4H-SiC(0001) with one OH on every top-layer Si atom, ordered monolayer of the aminosilane C15H35NOSi (O-H* + R-SiMe2(NMe2) → O-SiMe2R* + HNMe2, R = 11-hydroxyundecyl), 2.44 molecules per nm², 1 per cell by rev-vdW-DF2 (remark: this kind of calculation missed its lab check; on the hexagonally stacked one of this polytype's two terraces; such tilts were far too large) => chain tilt angle from the surface normal 62 deg
bare NiAl(110) surface, ordered monolayer of the alkyne C6H10 (R-C≡CH → RCC* + ½ H2, R = butyl), 4.33 molecules per nm², 1 per cell by rev-vdW-DF2 (remark: this kind of calculation missed its lab check; such tilts were far too large) => chain tilt angle from the surface normal 41 deg
bare Au(111), ordered monolayer of the thiol C11H22S (R-SH → RS* + ½ H2, R = undec-10-enyl), 4.58 molecules per nm², 1 per cell by rev-vdW-DF2 (remark: this kind of calculation missed its lab check; without the metal adatoms that real thiolates bind; such tilts were far too large; without the herringbone reconstruction) => chain tilt angle from the surface normal 38 deg
bare tetragonal SrTiO3(001), SrO-ended, ordered monolayer of the thiol C12H26S (R-SH → RS* + H*, R = dodecyl, H* on a surface anion), 3.3 molecules per nm², 1 per cell by rev-vdW-DF2 (remark: this kind of calculation missed its lab check; such tilts were far too large) => chain tilt angle from the surface normal 55 deg
bare Cu(110), ordered monolayer of the phosphonic acid C4H11O3P (R-PO(OH)2 → RPO3H* + ½ H2, R = butyl), 3.72 molecules per nm², 1 per cell by rev-vdW-DF2 (remark: this kind of calculation missed its lab check; such tilts were far too large) => chain tilt angle from the surface normal 49 deg
clean Pt(111) single-crystal surface, ordered monolayer of the alkyne C6H10 (R-C≡CH → RCC* + ½ H2, R = butyl), 3.75 molecules per nm², 1 per cell by rev-vdW-DF2 (remark: this kind of calculation missed its lab check; such tilts were far too large) => chain tilt angle from the surface normal 58 deg
clean Ag(111) single-crystal surface, ordered monolayer of the phosphonic acid C11H23O3P (R-PO(OH)2 → RPO3H* + ½ H2, R = undec-10-enyl), 3.47 molecules per nm², 1 per cell by rev-vdW-DF2 (remark: this kind of calculation missed its lab check; such tilts were far too large) => chain tilt angle from the surface normal 53 deg
clean Pd(111) single-crystal surface, ordered monolayer of the phosphonic acid C12H27O3P (R-PO(OH)2 → RPO3H* + ½ H2, R = dodecyl), 3.81 molecules per nm², 1 per cell by rev-vdW-DF2 (remark: this kind of calculation missed its lab check; r2SCAN+rVV10's magnetism here may be an artefact; such tilts were far too large) => chain tilt angle from the surface normal 50 deg